Compound	Functional	Remark	Result
single Ni atom adsorbed on Rh(100)	transition-state theory on r2SCAN+rVV10	this method missed its lab check on barriers	site-to-site jump frequency per path along the easiest direction at 25 °C 0.026 s⁻¹; site-to-site jump frequency per path along the easiest direction at 100 °C 18 s⁻¹; site-to-site jump frequency per path along the easiest direction at 250 °C 33000 s⁻¹; site-to-site jump frequency per path along the easiest direction at 400 °C 2.1e+06 s⁻¹
single Co adatom on one layer of pseudomorphic Ni on Cu(111)	transition-state theory on RPBE with PBEsol's prefactor	not checked against measurements; the added element's arrangement is assumed; only a scale, as the barrier is under 3 kT	site-to-site jump frequency per path along the easiest direction at 250 °C 3e+11 s⁻¹; site-to-site jump frequency per path along the easiest direction at 400 °C 5.2e+11 s⁻¹
single Al adatom on the Al_0.75Ti_0.25 surface alloy on Al(111) (alloyed in the top layer only)	transition-state theory on RPBE with r2SCAN+rVV10's prefactor	not checked against measurements; the added element's arrangement is assumed; only a scale, as the barrier is under 3 kT	site-to-site jump frequency per path along the easiest direction at 25 °C 1.8e+11 s⁻¹; site-to-site jump frequency per path along the easiest direction at 100 °C 3.1e+11 s⁻¹; site-to-site jump frequency per path along the easiest direction at 250 °C 6e+11 s⁻¹; site-to-site jump frequency per path along the easiest direction at 400 °C 8.5e+11 s⁻¹
isolated Co adatom on Pt(111) under 1.5% biaxial compressive strain	transition-state theory on r2SCAN+rVV10	not checked against measurements	site-to-site jump frequency per path along the easiest direction at 25 °C 1.8e+09 s⁻¹; site-to-site jump frequency per path along the easiest direction at 100 °C 7.4e+09 s⁻¹; site-to-site jump frequency per path along the easiest direction at 250 °C 3.7e+10 s⁻¹; site-to-site jump frequency per path along the easiest direction at 400 °C 9.2e+10 s⁻¹
single Re atom adsorbed on Ni(100)	transition-state theory on RPBE	the same calculation in r2SCAN+rVV10 missed its lab check on barriers; the adatom is metastable, as it's lower once it enters or rearranges the surface	site-to-site jump frequency per path along the easiest direction at 25 °C 1.1e-07 s⁻¹; site-to-site jump frequency per path along the easiest direction at 100 °C 0.00096 s⁻¹; site-to-site jump frequency per path along the easiest direction at 250 °C 29 s⁻¹; site-to-site jump frequency per path along the easiest direction at 400 °C 8900 s⁻¹
a single Co adatom on one layer of pseudomorphic Cu on Ir(111)	transition-state theory on RPBE with r2SCAN+rVV10's prefactor	not checked against measurements; the search for paths was incomplete; the added element's arrangement is assumed; only a scale, as the barrier is under 3 kT	site-to-site jump frequency per path along the easiest direction at 100 °C 1.8e+11 s⁻¹; site-to-site jump frequency per path along the easiest direction at 250 °C 3.8e+11 s⁻¹; site-to-site jump frequency per path along the easiest direction at 400 °C 5.9e+11 s⁻¹